DFT results

When magnesium germanium nitride (R3m) is calculated with HLE17, the CBM effective mass is 0.16 mₑ.
We ran GLLB-SC on B2NP (I-42d) (remark: doubtful) and found that its CBM effective mass is 0.38 mₑ.
We ran PBEsol on MoCdInF6 (P312) and found that its CBM effective mass is 0.69 mₑ.
When cesium silver bismuth bromide (Fm-3m) (at 4 GPa) is calculated with r2SCAN, the CBM effective mass is 0.29 mₑ.